Compound & Symmetry & Theory & Result \\
\hline
Co$_4$Cu & #187 & DFT (PBEsol) & K$_0$ 223 GPa \\
Lu4Te3S2O2 & C2 & DFT (r2SCAN) & refractive index at 193 nm 2.129; absorption index k at 193 nm 1.886 \\